First-principles data

PBEsol run on orthorhombic lanthanum bismuth oxide LaBiO3 in #62, (100)-oriented surface, t_film = 9.7 Å finished: E_vac − E_CBM = 3.02 eV
HSE06 run on monoclinic sodium gold iodide NaAuI3 in #12, (010)-oriented surface, t_film = 8.1 Å finished: E_vac − E_CBM = 5.12 eV
r2SCAN+rVV10 run on SrPb2Te3 in P-3m1, (11-20) surface, 4.6 Å film finished: E_vac − E_CBM = 2.72 eV
PBEsol run on monoclinic Li2PbGeS3Se in #8, (010)-oriented surface, t_film = 9.2 Å finished: E_vac − E_CBM = 3.14 eV
sX-LDA run on orthorhombic strontium oxide SrO3 in #41, (100)-oriented surface, t_film = 11.7 Å finished: E_vac − E_CBM = 1.10 eV
HISS run on RhAsTe, (001) film, roughly 12 angstroms thick finished: E_vac − E_CBM = 4.56 eV
r2SCAN run on Rb2PdH2 in I4/mmm, (110) surface, 9.0 Å film finished: E_vac − E_CBM = 1.57 eV
PBEsol run on orthorhombic lead sesquioxide in #62, (001)-oriented surface, t_film = 11.7 Å (remark: doubtful: the cells may differ in a second way, such as a distortion that only some of them made, so their differences needn't come from the stated change) finished: E_vac − E_CBM = 4.13 eV
rVV10 run on stannite Cu2CdSiTe4 in I-42m, (100) surface, 15.2 Å film finished: E_vac − E_CBM = 4.68 eV
TASK run on monoclinic calcium hexafluorotitanate in #12, (100)-oriented surface, t_film = 12.3 Å finished: E_vac − E_CBM = 3.94 eV
HSE12 run on tetragonal mercury zinc telluride HgZn2Te3 in #119, (100)-oriented surface, t_film = 6.6 Å finished: E_vac − E_CBM = 3.42 eV
LDA run on tetragonal potassium borohydride, (100)-oriented surface, t_film = 9.3 Å finished: E_vac − E_CBM = 1.39 eV
HISS+SOC run on CaPtH4 in Immm, (100) surface, 7.7 Å film finished: E_vac − E_CBM = 3.36 eV
r2SCAN run on monoclinic InHBr in #12, (001)-oriented surface, t_film = 13.4 Å finished: E_vac − E_CBM = 2.80 eV
rVV10 run on MgPb2I6 in C2/m, sheet, 2 layers finished: E_vac − E_CBM = 3.76 eV
PBEsol run on orthorhombic Li4CuNCl2 in #71, (010)-oriented surface, t_film = 14.7 Å (remark: doubtful: the smearing may have much effect on the result) finished: E_vac − E_CBM = 1.77 eV
r2SCAN run on tetragonal ordered In0.5Ga0.5As in #115, (100)-oriented surface, t_film = 10.4 Å finished: E_vac − E_CBM = 4.01 eV
HISS run on tetragonal lead tin selenide Pb3SnSe4 in #139, (100)-oriented surface, t_film = 9.1 Å finished: E_vac − E_CBM = 3.57 eV
HSE12 run on orthorhombic indium titanium fluoride InTiF5 in #44, (010)-oriented surface, t_film = 13.4 Å finished: E_vac − E_CBM = 5.01 eV
PBEsol+D3 run on In3GaPAs3 in Cm, (010) surface, 8.4 Å film finished: E_vac − E_CBM = 3.86 eV
HSE06 run on BeCd2O3 in Cmc21, (110) surface, 10.0 Å film finished: E_vac − E_CBM = 4.39 eV
r2SCAN run on tetragonal rubidium calcium antimonide RbCaSb in #129, (100)-oriented surface, t_film = 13.3 Å finished: E_vac − E_CBM = 2.18 eV
r2SCAN+D3(BJ) run on monoclinic ordered Sn0.5Ge0.5SSe in #8, sheet, 2L (remark: doubtful) finished: E_vac − E_CBM = 5.39 eV
vdW-DF3-opt2 run on BeZnSn2As4 in I-4, (100) surface, 14.3 Å film finished: E_vac − E_CBM = 4.13 eV